Simulation summary

At the HSE06 on r²SCAN+rVV10 geometries level, polar o-ZrO2 co-doped on the cation sublattice with Ba (6.25%) and Ta (12.5%) (stress-free, one quasi-random Zr26Ta4Ba2O64 cell, lowest unconstrained path found for polarization reversal in 32 formula units) shows a calculated bandgap (at the transition state) of 5.1 eV.
At the r²SCAN+rVV10 level, BaZrO3 (perovskite, 8 f.u.) with Ca-for-Zr substitution (×1) and O vacancy (×1) (lowest arrangement found, stress-free, space group Pm) (remark: not checked against measurements) shows a calculated bandgap of 3.0 eV.
At the HSE06 on r²SCAN+rVV10 geometries level, rock salt AlN with Mg on 8.33% of the cation sites and V on 4.17% of the cation sites (stress-free, one quasi-random Al42Mg4V2N48 cell) (remark: this method missed its lab check) shows a calculated bandgap (counting any defect levels) of 1.5 eV.
According to HSE06, polar o-HfO2 co-doped on the cation sublattice with Sr (6.25%) and W (6.25%) (stress-free, one quasi-random Hf28Sr2W2O64 cell) (remark: not checked against measurements) has a calculated bandgap (counting any defect levels) of 4.1 eV.
According to r²SCAN+rVV10, Mg/Hf co-substituted AlN in the layered hexagonal phase, kept flat, with cation-site fractions of 8.33% and 8.33%, respectively (clamped to the wurtzite phase's (0001) plane at +3% biaxial strain, one quasi-random Al40Mg4Hf4N48 cell) (remark: the same calculation in HSE06 missed its lab check) has a calculated bandgap (counting any defect levels) of 2.4 eV.
At the HSE06 on r²SCAN+rVV10 geometries level, wurtzite Al0.75Sc0.25N with Hf on 6.25% of the cation sites and compensating vacancies on 2.08% of the cation sites ((0001) film at 0% biaxial strain, one quasi-random Al32Sc12Hf3N48 cell, uniform polarization reversal through the layered hexagonal structure) shows a calculated bandgap (at the transition state) of 2.7 eV.
According to LDA, Ho-substituted polar orthorhombic Hf0.5Zr0.5O2 with Ho on 18.8% of cation sites and 4.69% of the O sites vacant to compensate it (stress-free, one quasi-random Hf13Zr13Ho6O61 cell) (remark: not checked against measurements; the polar phase is strongly distorted; a more distorted form of the stress-free polar phase is lower; 4f levels left out) has a calculated bandgap (counting any defect levels) of 3.8 eV.
At the HSE06 on r²SCAN+rVV10 geometries level, monoclinic P21/c HfO2 with 6.25% cation-site Er doping and 1.56% of O sites vacant for charge compensation (clamped to the polar phase's (111) plane at 0% biaxial strain, in its own lowest orientation, one quasi-random Hf30Er2O63 cell) (remark: not checked against measurements; the monoclinic phase is strongly distorted; 4f levels left out) shows a calculated bandgap (counting any defect levels) of 5.5 eV.